Ba2CeS4 in Pbam, orthorhombic
functional: r2SCAN+rVV10
heat of formation: -2.31 eV per atom

CuCr4VSe8 in F-43m, cubic
functional: r²SCAN
average net Bader charge per Cu atom: 0.48 e
average net Bader charge per Cr atom: 1.26 e
average net Bader charge per V atom: 1.38 e
average net Bader charge per Se atom: -0.86 e